Computed values

Within DFT (r2SCAN), WMoB (110) (space group Fmmm) is found to have a surface energy per unit area of 3.4 J/m².
NaYMgWO6 (001) (space group Pc) was studied in DFT (r2SCAN), where its surface energy per unit area equals 1.3 J/m².
Within DFT (r2SCAN), ZrCo4Al (210) (space group F-43m) is found to have a surface energy per unit area of 2.3 J/m².
Within DFT (r2SCAN), SrO3 (010) (space group Aea2) is found to have a surface energy per unit area of 0.6 J/m².
The (20-21) surface of Ca2Mg12Pt7 (space group P-6) was studied in DFT (r2SCAN), where its surface energy per unit area equals 1.1 J/m².
Within DFT (r2SCAN), the (10-1) surface of InSbO4 (space group P2/c) is found to have a surface energy per unit area of 1.4 J/m².
The (130) surface of Nb3GeN (space group Cmcm) was studied in DFT (r2SCAN), where its surface energy per unit area equals 1.4 J/m².
Cs2AgSbCl6 double perovskite (331) (space group Fm-3m) was studied in r²SCAN+rVV10 (remark: perhaps lowered by a distortion), where its surface energy per unit area equals 0.3 J/m².
YIr2Si2 (103) (space group I4/mmm) was studied in DFT (r2SCAN), where its surface energy per unit area equals 1.9 J/m².
Within r²SCAN+rVV10, the (110) surface of ThC2 (space group I4/mmm) is found to have a surface energy per unit area of 1.2 J/m².
The (10-1) surface of K3As2Te4 (space group P21/c) was studied in DFT (r2SCAN), where its surface energy per unit area equals 0.2 J/m².
CrGa2 (110) (space group I4/mmm) was studied in DFT (r2SCAN), where its surface energy per unit area equals 0.7 J/m².
Within DFT (r2SCAN), Y2HfO5 (023) (space group Cmcm) is found to have a surface energy per unit area of 1.1 J/m².
Within r²SCAN+rVV10, the (111) surface of Ag2PbSe3 (space group Cc) (remark: perhaps lowered by a distortion) is found to have a surface energy per unit area of 0.4 J/m².
Within DFT (r2SCAN), Ti3SiN2 (20-21) (space group P6_3/mmc) is found to have a surface energy per unit area of 1.8 J/m².
Within DFT (r2SCAN), Tb2MgGa2 (001) (space group P4/mbm) is found to have a surface energy per unit area of 1.4 J/m².
Within DFT (r2SCAN), Ba3P2 (101) (space group I-42d) (remark: may be polar) is found to have a surface energy per unit area of 0.5 J/m².
The (110) surface of BaTaO3 (space group Pm-3m) was studied in DFT (r2SCAN), where its surface energy per unit area equals 1.4 J/m².
ScAuSi (10-12) (space group P-6m2) was studied in r²SCAN+rVV10, where its surface energy per unit area equals 1.6 J/m².
Within DFT (r2SCAN), the (001) surface of SrNiAl4 (space group Pmma) (no spin) is found to have a surface energy per unit area of 0.8 J/m².
Ta4FeCu (101) (space group P4/mcc) was studied in DFT (r2SCAN), where its surface energy per unit area equals 2.8 J/m².
The (310) surface of Zr5S2 (space group C2/c) was studied in r²SCAN+rVV10, where its surface energy per unit area equals 1.7 J/m².
Within DFT (r2SCAN), DyZnGa (10-13) (space group P6_3/mmc) is found to have a surface energy per unit area of 1.3 J/m².
Within r²SCAN+rVV10, Bi7AuGe8Te20 (010) (space group Cm) is found to have a surface energy per unit area of 0.5 J/m².